DFT (r2SCAN) run on (101)-oriented tetragonal Pt₂Pd₃Cu surface [P4/mmm, tetragonal], film thickness 10.7 Å finished: mean distance to the nearest neighbour = 2.617 Å, distance between the film's outermost nuclei = 9.677 Å, shortest distance between two atoms = 2.548 Å
hybrid DFT (HSE06) run on (010)-oriented monoclinic ordered Mg₀.₂₅Cd₀.₇₅S₀.₂₅Se₀.₇₅ surface [Cm, monoclinic], film thickness 10.6 Å finished: mean distance to the nearest neighbour = 2.538 Å, distance between the film's outermost nuclei = 9.041 Å, shortest distance between two atoms = 2.371 Å
DFT (r2SCAN) run on (110)-oriented tetragonal Sc₃MnNi₂ surface [P4/mmm, tetragonal], film thickness 6.6 Å finished: mean distance to the nearest neighbour = 2.657 Å, distance between the film's outermost nuclei = 4.514 Å, shortest distance between two atoms = 2.511 Å
DFT-PBEsol run on Ba2Ag6As5 [I4/mmm], (101) surface, 8.9 Å film finished: mean distance to the nearest neighbour = 2.695 Å, distance between the film's outermost nuclei = 8.548 Å, shortest distance between two atoms = 2.482 Å
hybrid DFT (HSE06) run on (112̄0)-oriented trigonal SrRhO₆I surface [P312, trigonal], film thickness 10.4 Å finished: mean distance to the nearest neighbour = 1.923 Å, distance between the film's outermost nuclei = 10.10 Å, shortest distance between two atoms = 1.727 Å
DFT-PBEsol run on (100)-oriented tetragonal YAuBi₂ surface [P4/nmm, tetragonal], film thickness 9.2 Å finished: mean distance to the nearest neighbour = 2.974 Å, distance between the film's outermost nuclei = 7.338 Å, shortest distance between two atoms = 2.820 Å
DFT-PBEsol run on (112̄0)-oriented hexagonal V₄C₂PS surface [P6̄m2, hexagonal], film thickness 7.6 Å finished: mean distance to the nearest neighbour = 2.049 Å, distance between the film's outermost nuclei = 8.877 Å, shortest distance between two atoms = 1.909 Å
DFT (r2SCAN) run on (112̄0)-oriented hexagonal ZrNb₃N₄ surface [P6̄m2, hexagonal], film thickness 4.5 Å finished: mean distance to the nearest neighbour = 2.037 Å, distance between the film's outermost nuclei = 3.017 Å, shortest distance between two atoms = 1.978 Å
DFT-PBEsol run on Pd₄Ag₃, slab model of the (101) surface, t_film ≈ 8 Å, surface ∥ parent {771}_cubic, outermost Ag → Mg finished: mean distance to the nearest neighbour = 2.676 Å, height between the outermost atoms = 7.481 Å, distance from a replaced site to the nearest atom of the rest of the film = 2.583 Å
DFT (r2SCAN) run on (110)-oriented full-Heusler TiRu₂Si surface, film thickness 10.5 Å finished: mean distance to the nearest neighbour = 2.536 Å, distance between the film's outermost nuclei = 8.523 Å, shortest distance between two atoms = 2.469 Å
DFT (r2SCAN) run on (112̄0)-oriented rhombohedral Ba₂PtPdGa₆ surface [R3̄m, rhombohedral], film thickness 6.5 Å finished: mean distance to the nearest neighbour = 2.656 Å, distance between the film's outermost nuclei = 5.432 Å, shortest distance between two atoms = 2.426 Å
hybrid DFT (HSE06) run on (112̄0)-oriented rhombohedral barium bismuth oxide surface, film thickness 9.3 Å finished: mean distance to the nearest neighbour = 2.174 Å, distance between the film's outermost nuclei = 8.149 Å, shortest distance between two atoms = 1.992 Å